Computed values

Mo(PhEt)2 adsorbed on Mo(110), PhEt: ethylbenzene | detailed balance with unit sticking on r²SCAN+rVV10//rev-vdW-DF2 (remark: the same calculation in rev-vdW-DF2 missed its lab check on binding energies) | log10 of the desorption rate constant in s⁻¹ at 200 °C: -8.9 | log10 of the desorption rate constant in s⁻¹ at 300 °C: -4.1 | log10 of the desorption rate constant in s⁻¹ at 400 °C: -0.8